First-principles data

| Formula | Symmetry | System | Functional | Remark | E_form [eV] |
|---|---|---|---|---|---|
| trigonal TaVC2 | P3 | neutral missing vanadium atom (6-fold site), 36-atom cell, μi = μi(pure element) | PET-MAD-S 1.6 (machine-learned potential) | - | 6.97 |
| rhombohedral GaZn2CuSe4 | R3m | neutral missing gallium atom, 32-atom cell, μi = μi(pure element) | BEEF-vdW | doubtful: it includes the strain energy of another functional's geometry | -0.79 |
| cubic TiMg6O8 | Fm-3m | neutral missing oxygen atom (6-fold site), 30-atom cell, μi = μi(pure element) | SevenNet-l3i5+D3(BJ) (machine-learned potential) | - | 7.98 |
| Zr10FeSb5 | C2 | neutral Zr vacancy (15-fold site), 32-atom cell, from the pure elements | r2SCAN | - | 2.27 |
| Ti5CuAl4 | P4/mmm | neutral Al vacancy (site 1 of 2), 40-atom cell, from the pure elements | r2SCAN | - | 3.12 |
| rhombohedral Pd3Te8 | R-3 | neutral palladium antisite on the tellurium site (4-fold site), 33-atom cell, Pd-rich growth conditions | rev-vdW-DF2 | doubtful: it includes the strain energy of another functional's geometry | 0.94 |
| tetragonal PbAgSeF | P4/nmm | neutral hydrogen interstitial, 32-atom cell, μi = μi(pure element) | vdW-DF-cx | doubtful: it includes the strain energy of another functional's geometry | 1.43 |
| Sc5O2 | P-1 | neutral O vacancy, 28-atom cell, Sc-rich | PET-MAD-S 1.6 (machine-learned potential) | - | 0.32 |